{"formula": "perovskite BaTiO3:Bi,Sc (1 Bi_Ba + 1 Sc_Ti per 8 f.u.)", "case": "single SQS, relaxed to zero stress", "xc": "HSE06 on r2SCAN+rVV10 geometries", "remark": "not checked against measurements", "energy with respect to 0.875 BaTiO3 + 0.125 BiScO3 in their perovskite phases [meV per formula unit]": 7.8}